monoclinic Ga4Se7Sn [Pc, #7], r2SCAN+rVV10 optimized structure by B3LYP → calculated smallest valence-to-conduction band separation at the same k-point 3.00 eV [lab value: band gap = 2.55 eV (monoclinic, single crystal)]